Calculated properties

| crystal | space group | case | method | remark | result |
|---|---|---|---|---|---|
| zircon-type YAsO4 | I4_1/amd | point defect Cl_O, growth conditions giving the lowest defect formation energy | r2SCAN with HSE06 band edges | further charges may be stable | formation energy with Fermi level at valence band top (charge +1) -0.64 eV |
| BaZnO2 | P3121 | Al on Zn's site, in the growth that favours it most | r2SCAN with HSE06 band edges | further charges may be stable | formation energy with Fermi level at valence band top (charge -1) 5.61 eV |
| SnCaF6 | R-3 | point defect Sb_Sn, growth conditions giving the lowest defect formation energy | r2SCAN with HSE06 band edges | - | formation energy with Fermi level at valence band top (charge 0) 1.26 eV |
| Bi6SeO12 | R-3 | interstitial O, in equilibrium with the phases into which the crystal would decompose | r2SCAN with HSE06 band edges | - | formation energy with Fermi level at valence band top (charge +2) -0.14 eV |